According to rev-vdW-DF2, monoclinic Bi₄STe₂Se₃ in Cm has a ΔH_mix relative to Bi₄STe₅ (Cm) and Bi₄SSe₅ (Cm) of 9.731 meV atom⁻¹.